First-principles data

Q: What does r²SCAN give for Y2NiRh3Ga4 [P-4m2]?
A: The ρλ along the worst axis is 23.6 ×10⁻¹⁶ Ω m².

Task: estimate the r²SCAN result for Y7Pt2S2 [Imm2].
Answer: ρλ along the worst axis 101 ×10⁻¹⁶ Ω m²

Task: estimate the r²SCAN result for Sn4Ir2Sr3 [No. 12].
Answer: ρλ along the worst axis 40.6 ×10⁻¹⁶ Ω m²

Q: What does r²SCAN give for ZnPd4Mg3 [No. 139]?
A: The ρλ along the worst axis is 17.7 ×10⁻¹⁶ Ω m².

Task: estimate the r²SCAN result for Al10Cu2Ca [No. 69].
Answer: ρλ along the worst axis 18.2 ×10⁻¹⁶ Ω m²

Task: estimate the r²SCAN result for PdLaCa2Ba [No. 123].
Answer: ρλ along the worst axis 39.9 ×10⁻¹⁶ Ω m²

Task: estimate the r²SCAN result for Sn4Rh3MgLa2 [No. 115].
Answer: ρλ along the worst axis 37.5 ×10⁻¹⁶ Ω m²

Q: What does r²SCAN give for ReSrO2N [No. 51]?
A: The ρλ along the worst axis is 107 ×10⁻¹⁶ Ω m².

Task: estimate the r²SCAN result for CuAsO3 [R-3].
Answer: ρλ along the worst axis 325 ×10⁻¹⁶ Ω m²

Q: What does r²SCAN give for YBi2TaO8 [Cmmm]?
A: The ρλ along the worst axis is 140 ×10⁻¹⁶ Ω m².

Task: estimate the r²SCAN result for AuFeLa4 [No. 15].
Answer: ρλ along the worst axis 38.6 ×10⁻¹⁶ Ω m² and transport spin polarisation 14 %

Q: What does r²SCAN give for Al2AgPd8 [No. 71]?
A: The ρλ along the worst axis is 16.8 ×10⁻¹⁶ Ω m².